Zr4Rh4Si7 in I4/mmm
functional: r²SCAN
ΔH_f: -0.96 eV atom⁻¹

Ba2SnAs2S6 in P-3, #147
functional: r²SCAN
ΔH_f: -1.09 eV atom⁻¹